Q: What does ωB97M(2) with measured sublimation enthalpies and rev-vdW-DF2's formation energy of the solid give for the reaction Sc(acac)3(g) + 6 Al(C2H5)3(g) → Al3Sc(s) + 3 Al(C2H5)2(acac)(g) + 12 C2H4(g) + 6 H2(g) (acac: acetylacetonate) (remark: the same calculation in ωB97M-V missed its lab check)?
A: The ΔHr at 298 K is 7.94 eV.

Task: estimate the ωB97M-V with measured sublimation enthalpies and rev-vdW-DF2's formation energy of the solid result for the reaction 1/2 [CoCl2]2(g) + 5/2 SiH3N(CH3)2(g) → CoSi2(s) + 1/2 SiCl4(g) + 5/2 HN(CH3)2(g) + 5/2 H2(g) (remark: this method missed its lab check).
Answer: ΔHr at 298 K -2.72 eV

Task: estimate the ωB97M(2) with measured sublimation enthalpies result for the overall reaction MoO2I2(g) + 3 HCOOH(g) → Mo(s) + 3 CO2(g) + 2 H2O(g) + 2 HI(g) (remark: the same calculation in ωB97M-V missed its lab check).
Answer: ΔHr at 298 K -0.45 eV

Task: estimate the ωB97M(2) with measured sublimation enthalpies result for the overall reaction Ru(CH2CHCHCH2)(CO)3(g) + 4 O2(g) → Ru(s) + 4 CO2(g) + 3 CO(g) + 3 H2(g) (remark: the same calculation in ωB97M-V missed its lab check).
Answer: ΔHr at 298 K -14.97 eV

Task: estimate the ωB97M-V with measured sublimation enthalpies result for the reaction Ir(C2H4)2Cp(g) + 5/2 CH3CH2OH(g) → Ir(s) + 5/2 CH3CHO(g) + 9/2 C2H4(g) (remark: this method missed its lab check).
Answer: ΔHr at 298 K 1.89 eV

Task: estimate the ωB97M(2) with measured sublimation enthalpies result for the reaction Rh(C2H4)2(acac)(g) + 9/4 HCHO(g) → Rh(s) + 7/2 C2H4(g) + 17/4 CO(g) + 11/4 H2(g) (acac: acetylacetonate) (remark: the same calculation in ωB97M-V missed its lab check).
Answer: ΔHr at 298 K 2.48 eV

Q: What does ωB97M-V with measured sublimation enthalpies and rev-vdW-DF2's formation energy of the solid give for the reaction 2 Ni(CH2CHCH2)Cp(g) + 1/2 Si2Cl6(g) + 11/10 H2(g) → Ni2Si(s) + 16/5 CpH(g) + 3 HCl(g) (remark: this method missed its lab check)?
A: The ΔHr at 298 K is -1.24 eV.

Task: estimate the ωB97M-V with measured sublimation enthalpies and rev-vdW-DF2's formation energy of the solid result for Ni(PF3)4(g) + SiH2Cl2(g) → NiSi(s) + 4 PF3(g) + 2 HCl(g) (remark: this method missed its lab check).
Answer: ΔHr at 298 K 1.44 eV

Task: estimate the ωB97M-V with measured sublimation enthalpies and rev-vdW-DF2's formation energy of the solid result for the deposition of TiSi2(s) from Ti(C6H6)2(g) and 2 SiH2Cl2(g), releasing 2 C6H6(g) and 4 HCl(g) (remark: this method missed its lab check).
Answer: ΔHr at 298 K 0.39 eV

Q: What does CCSD(T) with measured sublimation enthalpies and rev-vdW-DF2's formation energy of the solid give for the reaction Ru(acac)2(CO)2(g) + 6 Al(CH3CH(CH2)CH3)3(g) → RuAl6(s) + 2 CH3CCC(CH3)O(g) + 7 CH3CH(CH3)CH3(g) + 11 CH3C(CH2)CH3(g) + 2 CO(g) + H2(g) + 2 H2O(g) (acac: acetylacetonate)?
A: The ΔHr at 298 K is 5.03 eV.

Task: estimate the CCSD(T) with measured sublimation enthalpies and rev-vdW-DF2's formation energy of the solid result for the reaction Nb(N(CH3)2)5(g) + 2 SiH3CH3(g) → NbSi2(s) + 5 CH3NCH2(g) + 9/2 H2(g) + 2 CH4(g).
Answer: ΔHr at 298 K 2.87 eV

Task: estimate the CCSD(T) with measured sublimation enthalpies and rev-vdW-DF2's formation energy of the solid result for the reaction 2 MoOCl4(g) + 14/3 SiH3Cl(g) → MoSi2(s) + MoO2Cl2(g) + 8/3 SiCl4(g) + 7 H2(g).
Answer: ΔHr at 298 K -7.97 eV

Task: estimate the ωB97M-V with measured sublimation enthalpies and rev-vdW-DF2's formation energy of the solid result for the reaction 2 Co(iPr-amd)2(g) + 9 Al(N(CH3)2)3(g) → Co2Al9(s) + 17 CH3CHCH2(g) + 35 HCN(g) + 93/2 H2(g) (iPr-amd: N,N'-diisopropylacetamidinate) (remark: this method missed its lab check).
Answer: ΔHr at 298 K 69.93 eV

Q: What does ωB97M-V with measured sublimation enthalpies give for the reaction Co(iPr-dad)2(g) → Co(s) + 10/3 CH3CHCH2(g) + 4 HCN(g) + 2 CH4(g) (iPr-dad: 1,4-diisopropyl-1,4-diazabutadiene) (remark: this method missed its lab check)?
A: The ΔHr at 298 K is 4.78 eV.

Q: What does ωB97M-V with measured sublimation enthalpies and rev-vdW-DF2's formation energy of the solid give for the reaction Ni(iPr-amd)2(g) + 2 SiH3N(CH3)2(g) → NiSi2(s) + 2 CH3CH(CH3)NC(CH3)NC(CH3)CH3(g) + 2 CH3NCH2(g) + 5 H2(g) (iPr-amd: N,N'-diisopropylacetamidinate) (remark: this method missed its lab check)?
A: The ΔHr at 298 K is 2.08 eV.

Task: estimate the CCSD(T) with measured sublimation enthalpies and rev-vdW-DF2's formation energy of the solid result for the reaction of 2 IrF6(g) with 15 AlH(CH3)2(g) to give Ir2Al9(s), 6 Al(CH3)F2(g), 9 CH3(g) and 15 CH4(g).
Answer: ΔHr at 298 K -38.52 eV

Task: estimate the ωB97M(2) with measured sublimation enthalpies and rev-vdW-DF2's formation energy of the solid result for the reaction W((CH3)3CN)2(N(CH3)2)2(g) + 2 SiHCl3(g) + 3 H2(g) → WSi2(s) + 2 CH3C(CH2)CH3(g) + 2 CH3NCH2(g) + 6 HCl(g) + 2 NH3(g) (remark: the same calculation in ωB97M-V missed its lab check).
Answer: ΔHr at 298 K 6.22 eV

Task: estimate the ωB97M-V with measured sublimation enthalpies and rev-vdW-DF2's formation energy of the solid result for the reaction Co(acac)3(g) + Al(C2H5)3(g) → CoAl(s) + 15/2 C2H4(g) + 6 CO(g) + 3 H2(g) (acac: acetylacetonate) (remark: this method missed its lab check).
Answer: ΔHr at 298 K 8.99 eV

Task: estimate the ωB97M(2) with measured sublimation enthalpies and rev-vdW-DF2's formation energy of the solid result for the reaction Ti(CH3)2Cp2(g) + 3 Al(CH3)3(g) → Al3Ti(s) + 21/5 CpH(g) + 89/10 H2(g) (remark: the same calculation in ωB97M-V missed its lab check).
Answer: ΔHr at 298 K 5.97 eV